Calculated properties

Crystal	System	Method	Remark	Result
reaction Ir(EtCp)(cod)* + O* → Ir(EtCp)* + cyclo[CH(O)CH2CH2CHCHCH2CH2CH]* on Ir(111) precovered with 5.0 O per nm²	1.61 nm² cell, cod: 1,5-cyclooctadiene	r2SCAN+rVV10//rev-vdW-DF2	the same calculation in rev-vdW-DF2 missed its lab check on clean surfaces' barriers; DFT didn't follow the whole path	E_act vs. separately adsorbed reactants 2.36 eV
Langmuir–Hinshelwood step H2O* + Cl* → HCl* + OH* on the (211) surface of Rh precovered with 5.6 Cl per nm²	in-plane cell area 1.07 nm²	rev-vdW-DF2	this method missed its lab check on clean surfaces' barriers	E_act vs. separately adsorbed reactants 1.49 eV; reverse barrier referenced to the products adsorbed separately 0.51 eV; ETS(covered) − ETS(clean), both relative to the gas phase 1.14 eV